1. Ca7Al10 (R-3m): r²SCAN bulk modulus B 46 GPa